DFT results

We ran RPBE on rescaled rev-vdW-DF2 geometries on near-surface P diffusion into the Si-terminated TaSi2(10-12) slab (θ_P = 1.0 atoms/nm², lowest surface minimum → lowest subsurface minimum ≤ 2.15 Å deep) (remark: not checked against measurements) and found that its overall activation barrier Ea (not ZPE-corrected) is 4.36 eV.
When Sn substituted for Si at the (113) twin boundary in TiSi2 (C54 structure) (1.4 solute atoms nm⁻², cell setting with a shortest and c longest) is calculated with PBEsol + Landauer transport (remark: the same calculation in r2SCAN missed its lab check on pure metals' clean boundaries; may not be converged), the solute-induced increase in specific grain boundary resistance is 0.1 fΩ m², the RA is 1.76 fΩ m², the mean electron reflection probability is 51.4 % and the area-normalised Landauer conductance, G/A is 0.2919 ×10¹⁵ S/m².
We ran harmonic transition-state theory on optB88-vdW//rev-vdW-DF2 on the reaction Ir(Cp)* → Ir(cyclo[CCHCHCHCH])* + H* on Ir(111) (remark: the same calculation in rev-vdW-DF2 missed its lab check on barriers; an adsorbate's ring lies on the surface, and has nearly left its metal) and found that its log10 of the reverse rate coefficient in s⁻¹ per surface site at 300 °C, for unit coverages of the reacting species is 6.8.
We ran DFT-r2SCAN on an O atom (bonded to 1 In and 2 Ga; 2.69 Å from the defect) at an O vacancy with one H 3.0 Å away (charge -1; as H on metal; the missing O was bonded to 2 Ga and 1 Zn; the metals nearest to the vacant site are Zn at 1.8 Å, In at 2.0 Å, In at 2.5 Å, Ga at 3.3 Å and Ga at 3.5 Å) in amorphous In-Ga-Zn-O (In:Ga:Zn = 2:3:1) (remark: not checked against measurements; a learned potential made the glass; metals trap two of the electrons, and in HSE06 such forms are almost never as stable as charge +1; includes a lasting rearrangement of the glass; without the cell's charged background, about 0.2 eV higher per unit of positive charge; with the core hole its sign may differ) and found that its initial-state O 1s core-level binding energy shift relative to the O average in the defect-free film is 0.56 eV and its change in the atom's initial-state O 1s binding energy on introducing the defect is 0.36 eV.
When indium vacancy near the Al2O3/In0.5Ga0.5As(110) interface (2.6 Å from interface 2 on the In0.5Ga0.5As side, lower In0.5Ga0.5As (110) abutting Al2O3, 4×As coordination) is calculated with DFT-HSE06 (remark: one site in one model; the defect moves or rebonds away from this site; this method missed its lab check), the isotropic As-75 hyperfine coupling constant of the atom with the largest spin density, charge state +2 is 295.2 MHz.
We ran RPBE//rev-vdW-DF2 on CH3CH2CHC(ads) → CH3CHCHC(ads) + H(ads) on Al/Cu-terminated θ-CuAl2(101) (remark: not checked against measurements) and found that its reaction energy relative to isolated adsorbed species, without coadsorbate interactions is 0.46 eV.
When CH4/β-Si3N4(10-10) (clean surface) (molecular adsorption, coverage 0.76 nm⁻²) is calculated with RPBE-D3//r²SCAN+rVV10 (remark: not checked against measurements), the binding energy to the surface (negative if bound) is -0.22 eV.
We ran DD-RSH-CAM on Si on Sb's site in Al2SbAs (P-4m2) (an ordered alloy) (remark: this method missed its lab check) and found that its highest stable charge state is 0.00 e and its lowest stable defect charge state is -1 e.
When F at the coincidence interface of Cu(111) with two sheets of graphene (one solute atom per 0.66 nm², matched at 12:13 surface cells, rotated by 16.1°, graphene strained by -1.5% and -1.5%) is calculated with r²SCAN+rVV10 (remark: not checked against measurements; an idealized interface, with no sites tried inside the graphene), the free-surface segregation energy from a substitutional site in bulk Cu (negative if bound) (solute on the graphene fracture surface) is 0.03 eV.
When the reaction Ni(iPr-amd)2* → Ni(CH3CH(CH3)NC(CH2)NCH(CH3)CH3)(iPr-amd)* + H* on Ni/Si-terminated NiSi(111) precovered with 0.6 iPr-amd per nm² (1.54 nm² cell, iPr-amd: N,N'-diisopropylacetamidinate) is calculated with RPBE//rev-vdW-DF2 (remark: the clean surface was searched harder than the layer; it binds differently on the clean surface), the change in transition-state energy from the clean surface, with both energies relative to the gas is 1.80 eV.
When polar o-ZrO2 co-doped with cation-site La (6.25%) and anion-site H (3.12%) (stress-free, one Zr30La2O62H2 SQS, most favourable unconstrained ferroelectric reversal path identified in a cell of 32 f.u.) is calculated with DFT-r2SCAN (remark: not checked against measurements), the polarization reversal barrier is 41.4 meV per formula unit.
When the Ta_Hf-La_Hf complex in ordered Hf0.5Zr0.5O2 (Pc) (polar orthorhombic phase, Hf and Zr in alternate (001) planes, charge -1, spin 1/2, about C1 symmetry, nucleus: Zr with 7 O at 2.04 to 2.26 Å, 3.45 Å from the atom with the most spin) is calculated with DD-PBE0 on HSE06 geometries (remark: hardly checked against measurements for such a metal; the isotropic part lacks core polarization), the ⁹¹Zr anisotropic hyperfine coupling constant b (A∥ = a + 2b) is -0.48 MHz.
When the reaction HF + Ga(OH)2(NHGaF2(H2O))(H2O) → Ga(OH)2(NH2)(H2O) + GaF3(H2O) in water (in pure water, 1 M undissociated molecules, continuum solvation only) is calculated with LC-ωPBE-D3(BJ)/SMD//B3LYP-D4 (remark: checked against only a few measurements; the continuum hydrates HF too weakly), the ΔrG(25 °C) is -32.1 kJ mol⁻¹.
We ran DFT-r2SCAN on an O atom (bonded to 4 Zn; 2.77 Å from the defect) at an O vacancy (charge 0; the missing O was bonded to 4 Zn; nearest metals Zn at 1.7 Å, Zn at 1.8 Å, Zn at 1.9 Å, Zn at 2.1 Å and Zn at 3.2 Å) in amorphous In-Zn oxide (In:Zn = 1:5) (remark: not checked against measurements; a learned potential made the glass; it may ionize in a larger cell; with the core hole its sign may differ) and found that its initial-state O 1s core-level binding energy shift relative to the O average in the defect-free film is 0.10 eV and its change in the atom's initial-state O 1s binding energy on introducing the defect is 0.19 eV.
We ran DFT-r2SCAN on osmium diffusion via vacancies in Ti2CN (I41/amd) (ordered compound, not a random alloy, X_Ti–V_Ti pair (X = migrating atom)) (remark: this method missed its lab check) and found that its diffusion activation energy at constant vacancy concentration is 3.81 eV.
We ran transition-state theory on r²SCAN+rVV10 on the etch step H(g) → H (on its neighbour C), with the surface's C-C parted (the first reaction of H• near the C-C back bond of (*C)2(*CH)CH) on dimerized diamond(100)-(2×1) surface with a full monolayer of H, one per dimer atom (periodic surface cell, 1.01 nm² in area) (remark: this method missed its lab check on barriers; another bond may react more easily; semilocal DFT tends to lower or remove radicals' barriers) and found that its log10(rate/s⁻¹) per free site, from the gas at 1 Torr and 25 °C is -20.1, its log10(rate/s⁻¹) per free site, from the gas at 1 Torr and 250 °C is -9.4 and its log10(rate/s⁻¹) per free site, from the gas at 1 Torr and 600 °C is -3.8.
We ran DFT-HSE06 on S on O's site next to Sn on Hf's site in monoclinic HfO2 (P21/c) (charge -1, spin 1/2, on the O site with 3 Hf at a mean 2.08 Å, about C1 symmetry, nucleus: O with 3 Hf at 2.07 to 2.12 Å, 5.01 Å from the atom with the most spin) (remark: this charge is never the stable one) and found that its smallest-magnitude principal value of the ¹⁷O hyperfine tensor is -7.89 MHz, its ¹⁷O A-tensor eigenvalue of intermediate magnitude is -7.98 MHz, its ¹⁷O A-tensor eigenvalue of largest magnitude is -18.4 MHz and its core correction A1c to the ¹⁷O Fermi-contact hyperfine coupling is 2.70 MHz.
When antipolar orthorhombic Pbca HfO2 with a thulium cation fraction of 6.25% and a compensating oxygen-vacancy concentration of 1.56% of O sites (relaxed lattice parameters and positions (zero stress), one Hf30Tm2O63 SQS, no configurational averaging) is calculated with DFT (LDA) (remark: not checked against measurements), the minimum pseudocubic lattice parameter is 4.976 Å, the pseudocubic lattice parameter bpc, with apc ≤ bpc ≤ cpc is 5.017 Å and the maximum pseudocubic lattice parameter is 5.187 Å.
When Sb on Cd's site in zinc-blende CdTe (F-43m) (net spin 0 μB at charge +1 and 1 μB at charge 0) is calculated with DFT-r2SCAN (remark: one vibration describes it poorly; such barriers missed their lab check, and real ones can be far lower), the classical electron capture barrier at charge +1 from the configuration coordinate diagram is 0.16 eV.
We ran DFT-PBEsol on neodymium-doped HfO2 in the polar Pca2_1 phase, Nd on 6.25% of cation sites with compensating V_O on 1.56% of O sites ((111) thin film, in-plane biaxial strain -2%, one Hf30Nd2O63 quasirandom supercell, homogeneous ferroelectric switching along the Pbcm path in which O²⁻ penetrates the cation planes) (remark: not checked against measurements) and found that its polarization reversal barrier is 144.3 meV per formula unit, its ΔE between final and initial polarization states, E_final − E_initial, with dopants kept on their original sites is 10.8 meV per formula unit and its spontaneous polarization Ps (half the switched charge along c) is 65.9 μC/cm2.
When Se on As's site next to interstitial H in zinc-blende GaAs (F-43m) (net spin 0 μB at charge +2 and 1 μB at charge +1, in a metastable form at charge +1) is calculated with DFT-r2SCAN (remark: one charge is never the lowest (negative U); the pair isn't bound at some charges; such values missed their lab check), the Franck–Condon relaxation energy in charge state +2 after a vertical transition from charge state +1 is 0.33 eV, the Huang-Rhys parameter for charge state +2, from the relaxed geometry of charge state +1 is 17, the energy of the effective phonon mode at charge +2, 1D configuration coordinate for the +2/+1 transition is 19 meV, the energy of the effective phonon mode at charge +1, 1D configuration coordinate for the +2/+1 transition is 16 meV and the 0 K emission peak width (FWHM) for capture of a VBM hole by the +1 charge state is 0.18 eV.
We ran r²SCAN+rVV10 on La-doped orthorhombic Pbcn HfO2 with 6.25% of cation sites doped and charge-compensating O vacancies on 1.56% of O sites (lattice-matched to the polar phase's (111) plane under +2% biaxial strain, own minimum-energy orientation, cation disorder from a single Hf30La2O63 SQS) (remark: not checked against measurements) and found that its minimum pseudocubic lattice parameter is 5.049 Å, its pseudocubic lattice parameter bpc, with apc ≤ bpc ≤ cpc is 5.216 Å and its maximum pseudocubic lattice parameter is 5.512 Å.
We ran HSE06 at r²SCAN's lattice on the V_O-S_O complex in wurtzite ZnO (P63mc) (charge 0, Cs symmetry, local vibrational mode: the 2nd highest of 3, in a phonon gap) (remark: its lab check passed, but had no case like this) and found that its harmonic wavenumber is 354 1/cm.
We ran PBEsol ΔSCF on r²SCAN geometries on a Hf atom (bonded to 4 O at 1.97 to 2.08 Å, 1 Pt at 2.67 Å and 1 N at 2.74 Å; bonded to the added N; 2.5 Å into the monoclinic HfO2(010) from the electrode's outer plane) at interstitial N (1.2 Å outside the electrode's outer plane) in a stack of monoclinic HfO2(010) film contacted on both sides by Pt(111) (remark: atoms' shifts narrowly missed their lab check; one small model of the interface; the frozen core made Hf's shifts 21% too large in test molecules) and found that its Hf 4f core-level shift (CLS) referenced to the same atom in the defect-free cell is 0.27 eV, its initial-state contribution to the Hf 4f core-level shift relative to the same atom without the defect is 0.25 eV and its final-state contribution to the Hf 4f core-level shift relative to the same atom without the defect is 0.02 eV.